Computed values

When unstrained ZnSiP2 (I-42d) is measured, the refractive index is 3.06 (at 900 nm, in the basal plane, 300 K). ZnSiP2 in Pna21 (-0.75% uniaxial strain along [100]) was studied in PBEsol, where its strong-absorption onset (α = 10 μm⁻¹) equals 2.589 eV, its reflectance R at λ = 589 nm equals 36.19 %, its RI at 589 nm equals 4.019, its imaginary refractive index (589 nm) equals 0.050, its RI at 193 nm equals 1.431 and its imaginary refractive index (193 nm) equals 2.768. Within TASK, SiC2N4 in Pn-3m (+2.4% biaxial strain in the (111) plane) is found to have a strong-absorption onset (α = 10 μm⁻¹) of 5.646 eV, a reflectance R at λ = 589 nm of 5.360 %, a RI at 589 nm of 1.603, an imaginary refractive index (589 nm) of 0.000, a RI at 193 nm of 1.991 and an imaginary refractive index (193 nm) of 1.359. Within RS-DDH, triclinic Cs2AlGaC4O12 in P-1 (uniaxial ε_[100] = +2%, ε_⊥ = 0) is found to have a strong-absorption onset (α = 10 μm⁻¹) of 8.892 eV, a reflectance R at λ = 589 nm of 4.589 %, a RI at 589 nm of 1.545, an imaginary refractive index (589 nm) of 0.000, a RI at 193 nm of 1.650 and an imaginary refractive index (193 nm) of 0.000. orthorhombic ScGeNO2 in Imma was studied in HSE06, where its strong-absorption onset (α = 10 μm⁻¹) equals 4.161 eV, its reflectance R at λ = 589 nm equals 15.95 %, its RI at 589 nm equals 2.330, its imaginary refractive index (589 nm) equals 0.000, its RI at 193 nm equals 2.631 and its imaginary refractive index (193 nm) equals 1.167. orthorhombic Y2Ga4ScAlN8 in Amm2 was studied in HSE06, where its strong-absorption onset (α = 10 μm⁻¹) equals 4.060 eV, its reflectance R at λ = 589 nm equals 17.77 %, its RI at 589 nm equals 2.458, its imaginary refractive index (589 nm) equals 0.000, its RI at 193 nm equals 2.719 and its imaginary refractive index (193 nm) equals 1.642. Within mBJ, rhombohedral CsICl6 in R-3 is found to have a strong-absorption onset (α = 10 μm⁻¹) of 2.956 eV, a reflectance R at λ = 589 nm of 14.34 %, a RI at 589 nm of 2.219, an imaginary refractive index (589 nm) of 0.000, a RI at 193 nm of 0.315 and an imaginary refractive index (193 nm) of 0.000. Within r2SCAN, monoclinic Rb2Al2Se3S in Pm is found to have a strong-absorption onset (α = 10 μm⁻¹) of 4.421 eV, a reflectance R at λ = 589 nm of 11.12 %, a RI at 589 nm of 2.001, an imaginary refractive index (589 nm) of 0.000, a RI at 193 nm of 2.507 and an imaginary refractive index (193 nm) of 1.364. tetragonal BaCdO2 in P4/nmm (lattice fixed to that of BaZnO2) was studied in PBEsol, where its strong-absorption onset (α = 10 μm⁻¹) equals 3.362 eV, its reflectance R at λ = 589 nm equals 16.76 %, its RI at 589 nm equals 2.386, its imaginary refractive index (589 nm) equals 0.000, its RI at 193 nm equals 2.636 and its imaginary refractive index (193 nm) equals 1.109. Mg4ZnHgAs4 in P3m1 (-4.5% uniaxial strain along [0001], other dimensions held) was studied in TASK, where its strong-absorption onset (α = 10 μm⁻¹) equals 2.293 eV, its reflectance R at λ = 589 nm equals 32.77 %, its RI at 589 nm equals 3.661, its imaginary refractive index (589 nm) equals 0.241, its RI at 193 nm equals 1.753 and its imaginary refractive index (193 nm) equals 2.720. In experiments on unstrained SnS2 (P-3m1), the refractive index is 2.85 (in the basal plane). Within mTASK, 4H-SnS2 in P63mc (+2% uniaxial strain along [11-20]) is found to have a strong-absorption onset (α = 10 μm⁻¹) of 3.897 eV, a reflectance R at λ = 589 nm of 18.02 %, a RI at 589 nm of 2.475, an imaginary refractive index (589 nm) of 0.000, a RI at 193 nm of 2.693 and an imaginary refractive index (193 nm) of 0.897. monoclinic Al3BNP3 in Cm (+2% isotropic strain within the (010) plane) was studied in revM06, where its strong-absorption onset (α = 10 μm⁻¹) equals 4.349 eV, its reflectance R at λ = 589 nm equals 21.15 %, its RI at 589 nm equals 2.703, its imaginary refractive index (589 nm) equals 0.002, its RI at 193 nm equals 3.645 and its imaginary refractive index (193 nm) equals 1.778. triclinic Al3GaP4S12Se4 in P1 was studied in LAK, where its strong-absorption onset (α = 10 μm⁻¹) equals 3.889 eV, its reflectance R at λ = 589 nm equals 17.70 %, its RI at 589 nm equals 2.453, its imaginary refractive index (589 nm) equals 0.000, its RI at 193 nm equals 2.203 and its imaginary refractive index (193 nm) equals 1.363. rhombohedral MgGa2GeO6 in R3 was studied in HSE06, where its strong-absorption onset (α = 10 μm⁻¹) equals 5.932 eV, its reflectance R at λ = 589 nm equals 8.925 %, its RI at 589 nm equals 1.852, its imaginary refractive index (589 nm) equals 0.000, its RI at 193 nm equals 2.130 and its imaginary refractive index (193 nm) equals 0.218. tetragonal Sr2ZrO2S2 in I4/mmm was studied in CAM-B3LYP, where its strong-absorption onset (α = 10 μm⁻¹) equals 6.536 eV, its reflectance R at λ = 589 nm equals 10.70 %, its RI at 589 nm equals 1.972, its imaginary refractive index (589 nm) equals 0.000, its RI at 193 nm equals 2.554 and its imaginary refractive index (193 nm) equals 0.057. Within PBEsol, rhombohedral CaBi2GeO6 in R3 is found to have a strong-absorption onset (α = 10 μm⁻¹) of 3.150 eV, a reflectance R at λ = 589 nm of 21.00 %, a RI at 589 nm of 2.692, an imaginary refractive index (589 nm) of 0.000, a RI at 193 nm of 1.836 and an imaginary refractive index (193 nm) of 1.628. trigonal magnesium hexafluorogermanate (MgGeF6) in P-31c was studied in r2SCAN, where its strong-absorption onset (α = 10 μm⁻¹) equals 7.754 eV, its reflectance R at λ = 589 nm equals 2.953 %, its RI at 589 nm equals 1.415, its imaginary refractive index (589 nm) equals 0.000, its RI at 193 nm equals 1.524 and its imaginary refractive index (193 nm) equals 0.000. Within HSE06, trigonal Ca3Ga3Sn2VO14 in P321 (lattice fixed to that of Ca3Al3Sn2VO14) is found to have a strong-absorption onset (α = 10 μm⁻¹) of 3.705 eV, a reflectance R at λ = 589 nm of 11.79 %, a RI at 589 nm of 2.046, a RI at 193 nm of 2.054 and an imaginary refractive index (193 nm) of 0.676. Experimentally, LaAlO3 (phase not stated) has a refractive index of 4.98 (at 299792 nm, at 1 THz). cubic LaAlO3 in Pm-3m was studied in r2SCAN, where its strong-absorption onset (α = 10 μm⁻¹) equals 5.189 eV, its reflectance R at λ = 589 nm equals 13.02 %, its RI at 589 nm equals 2.129, its imaginary refractive index (589 nm) equals 0.000, its RI at 193 nm equals 2.181 and its imaginary refractive index (193 nm) equals 0.818. 2H-YCuO2 (-1.5% isotropic strain within the (0001) plane) was studied in HSE06, where its strong-absorption onset (α = 10 μm⁻¹) equals 4.204 eV, its reflectance R at λ = 589 nm equals 11.29 %, its RI at 589 nm equals 2.012, its imaginary refractive index (589 nm) equals 0.000, its RI at 193 nm equals 1.647 and its imaginary refractive index (193 nm) equals 0.670. Within r2SCAN, chalcopyrite MgSiAs2 in I-42d (+0.75% shear strain between [100] and [001]) is found to have a strong-absorption onset (α = 10 μm⁻¹) of 2.610 eV, a reflectance R at λ = 589 nm of 31.26 %, a RI at 589 nm of 3.537, an imaginary refractive index (589 nm) of 0.009, a RI at 193 nm of 1.619 and an imaginary refractive index (193 nm) of 2.450. Within HSE06, TlTaF6 in R-3m is found to have a strong-absorption onset (α = 10 μm⁻¹) of 7.381 eV, a reflectance R at λ = 589 nm of 4.212 %, a RI at 589 nm of 1.516, an imaginary refractive index (589 nm) of 0.000, a RI at 193 nm of 1.771 and an imaginary refractive index (193 nm) of 0.000. Within r2SCAN, InAl5As4P2 in P3m1 (at 4 GPa) is found to have a strong-absorption onset (α = 10 μm⁻¹) of 3.279 eV, a reflectance R at λ = 589 nm of 27.18 %, a RI at 589 nm of 3.178, an imaginary refractive index (589 nm) of 0.000, a RI at 193 nm of 1.634 and an imaginary refractive index (193 nm) of 2.884. orthorhombic BeMg2SeTe2 in Imm2 ((010) biaxial strain, ε_∥ = +2.4%, ε_⊥ = 0) was studied in HSE06, where its strong-absorption onset (α = 10 μm⁻¹) equals 4.178 eV, its reflectance R at λ = 589 nm equals 17.33 %, its RI at 589 nm equals 2.426, its imaginary refractive index (589 nm) equals 0.000, its RI at 193 nm equals 2.263 and its imaginary refractive index (193 nm) equals 2.263. Within r2SCAN, monoclinic Pb6S2SeTe3 in C2/m (-0.75% isotropic strain within the (001) plane) is found to have a strong-absorption onset (α = 10 μm⁻¹) of 1.624 eV, a reflectance R at λ = 589 nm of 56.91 %, a RI at 589 nm of 6.514, an imaginary refractive index (589 nm) of 2.004, a RI at 193 nm of 0.894 and an imaginary refractive index (193 nm) of 1.389.